Simulation summary

the elementary step CH3CH2OH* → CH2CH2OH* + H* on the Ir(111) surface precovered by 2.5 Me-amd nm⁻² (1.61 nm² cell, Me-amd: N,N'-dimethylacetamidinate) was studied in harmonic transition-state theory on rev-vdW-DF2 (remark: this method missed its lab check on clean surfaces' barriers; any barrier to entering the layer is left out), where its log10 of the reaction probability per collision from the gas (300 °C, if the layer doesn't block it) equals -5.8.